With DFT-r2SCAN, we obtain for a CdGa4Sb4S(11-20) slab (R3m) (t_film = 4.3 Å) a calculated direct band gap of 1.754 eV.
With DFT-HSE06, we obtain for a neutral I monovacancy in a sheet of cadmium(II) iodide (simulation box of 36 atoms) a calculated widest band gap in the vicinity of the Fermi level of 3.302 eV and a calculated HOMO-LUMO energy gap ΔEHL of 0.000 eV.
Calculations on K at the La position in LaPd4Se2 (P42/mnm) (sublattice concentration 1/4) with HISS yield a density of states N(E) averaged over approximately EF ± 0.4 eV of 0.377 states/eV per atom.
Calculations on a LaY3S6(010) slab (P21/m) (t_film = 6.0 Å) with SG4 (remark: doubtful: it includes the strain energy of another functional's geometry) yield a surface energy per unit area of 0.88 J m-2.
Calculations on a Ba4SiGe(11-20) slab (R-3m) (t_film = 13.9 Å) with vdW-DF3-opt1 yield a vacuum work function of 2.66 eV.
With DFT-r2SCAN, we obtain for La9CoNi2Bi3 (P-3m1) a volume per atom of 31.3 Å3/atom.
Calculations on a CoNiCu2(11-20) slab (R-3m) (t_film = 6.2 Å) with HISS (remark: doubtful: the cells may be in different spin or electronic states, so their differences needn't come from the stated change) yield a net magnetic moment μ of 0.70 Bohr magnetons per atom.
Calculations on the (11-20) surface of BaRuPtO6 (P312) (5.3 Å film) with DFT-PBEsol yield a net magnetic moment μ of 0.00 Bohr magnetons per atom.
With optB86b-vdW, we obtain for neutral F at an interstitial site in SnPt3Se8 (C2/m) (simulation box of 24 atoms) a calculated HOMO-LUMO energy gap ΔEHL of 0.000 eV.
With DFT-r2SCAN, we obtain for an IrRh2Co4(100) slab (C2/m) (t_film = 4.2 Å) a net magnetic moment μ of 1.46 Bohr magnetons per atom.
Calculations on a TiTa8(100) slab (I4/mmm) (t_film = 9.8 Å) with r²SCAN+SOC yield a vacuum work function of 3.77 eV.
Calculations on Nb3V3C4 (Amm2) with DFT-PBEsol yield a B0 of 277 GPa.